With hybrid DFT (HSE06), we obtain for monoclinic LiEu<sub>2</sub>IrO<sub>6</sub> [P2<sub>1</sub>/c] a calculated direct gap E<sub>g</sub>^dir of 0.93 eV.
Calculations on tetragonal BeS [P4<sub>2</sub>/mnm] with hybrid DFT (HSE06) yield a calculated direct gap E<sub>g</sub>^dir of 4.94 eV and a calculated SOC-corrected band gap of 4.29 eV. In the lab, BeS (F-43m) shows a band gap of 5.5 eV.
With hybrid DFT (HSE06), we obtain for CePu2O6 [P-3m1] a calculated direct gap E<sub>g</sub>^dir of 2.49 eV.
Calculations on monoclinic C<sub>7</sub>H<sub>7</sub>ClCuN [P2<sub>1</sub>/c] with hybrid DFT (HSE06) yield a calculated direct gap E<sub>g</sub>^dir of 3.41 eV and a calculated SOC-corrected band gap of 3.36 eV.